First-principles data

| Crystal | Case | Method | Remark | Dissociation energy at 0 K [eV] |
|---|---|---|---|---|
| reaction P(O)H(g) → PH(g) + O(g) | - | PBE0-D3(BJ)//ωB97X-D3(BJ) | not checked against measurements | 5.57 |
| the gas-phase dissociation PH2(SiH3) → PH(SiH3) + H | - | CCSD(T)//ωB97X-D3(BJ) | not checked against measurements | 3.45 |
| gas-phase dissociation BCl(NEt2) → B(NEt2) + Cl | - | PBE0-D3(BJ)//ωB97X-D3(BJ) | not checked against measurements | 4.02 |
| the gas-phase dissociation Si(NCO)3 → Si(NCO)2 + NCO | - | r²SCAN-D4//ωB97X-D3(BJ) | not checked against measurements | 3.46 |
| the gas-phase dissociation MnH2 → MnH + H | - | r²SCAN-D4//ωB97X-D3(BJ) | not checked against measurements; a ground state's spin is unsure | 2.92 |
| the gas-phase dissociation TiF3(NMe2) → TiF3 + NMe2 | - | B2GP-PLYP-D3(BJ)//ωB97X-D3(BJ) | not checked against measurements | 3.30 |
| the gas-phase dissociation Rh(MeCp)(C2H4) → Rh(C2H4) + MeCp | - | B2GP-PLYP-D3(BJ)//ωB97X-D3(BJ) | not checked against measurements | 3.54 |
| the gas-phase dissociation MoI4 → MoI3 + I | - | B2GP-PLYP-D3(BJ)//ωB97X-D3(BJ) | not checked against measurements | 2.65 |
| gas-phase dissociation ZnH(vinyl) → ZnH + C2H3 | - | ωB97M-V//ωB97X-D3(BJ) | not checked against measurements | 3.46 |
| gas-phase dissociation SiCl3(OiPr) → SiCl3 + OiPr | - | ωB97M-V//ωB97X-D3(BJ) | not checked against measurements | 5.15 |
| gas-phase dissociation SiH2(PMe3) → SiH2 + PMe3 | - | B2GP-PLYP-D3(BJ)//ωB97X-D3(BJ) | not checked against measurements | 1.70 |
| gas-phase dissociation InF3(SMe2) → InF2(SMe2) + F | - | B2GP-PLYP-D3(BJ)//ωB97X-D3(BJ) | not checked against measurements | 4.68 |
| gas-phase dissociation n-C6H14 → nPr + nPr | parent molecule: hexane | ωB97M-V//ωB97X-D3(BJ) | not checked against measurements | 3.73 |
| gas-phase dissociation SeMeBr → SeBr + CH3 | - | CCSD(T)//ωB97X-D3(BJ) | not checked against measurements | 2.54 |
| gas-phase dissociation NbEtCl4 → NbCl4 + C2H5 | - | PBE0-D3(BJ)//ωB97X-D3(BJ) | not checked against measurements | 1.50 |
| the gas-phase dissociation BMe2(OEt) → BMe2 + OEt | - | r²SCAN-D4//ωB97X-D3(BJ) | not checked against measurements; a structure keeps a stray imaginary mode | 5.45 |
| the gas-phase dissociation AsMe2(NHMe) → AsMe2 + NHMe | - | B2GP-PLYP-D3(BJ)//ωB97X-D3(BJ) | not checked against measurements | 2.65 |
| the gas-phase dissociation AcOH → CH3CO + OH | parent molecule: acetic acid | PBE0-D3(BJ)//ωB97X-D3(BJ) | not checked against measurements | 4.60 |
| reaction MoH₂Cl₃(g) → MoHCl₃(g) + H(g) | - | r²SCAN-D4//ωB97X-D3(BJ) | not checked against measurements | 1.89 |
| the gas-phase dissociation HfH(NMe2)2 → Hf(NMe2)2 + H | - | ωB97M-V//ωB97X-D3(BJ) | not checked against measurements | 2.94 |
| GaH(NH₃) → GaH + NH₃ (gas phase) | - | B2GP-PLYP-D3(BJ)//ωB97X-D3(BJ) | not checked against measurements | 0.39 |
| the gas-phase dissociation tBuOH → CH3C(CH2)(CH3)OH + H | parent molecule: tert-butanol | CCSD(T)//ωB97X-D3(BJ) | not checked against measurements | 4.35 |
| reaction MgBr(OH)(g) → Mg(OH)(g) + Br(g) | - | PBE0-D3(BJ)//ωB97X-D3(BJ) | not checked against measurements | 4.08 |
| gas-phase dissociation AlMe(SH) → AlMe + SH | - | ωB97M-V//ωB97X-D3(BJ) | not checked against measurements | 2.44 |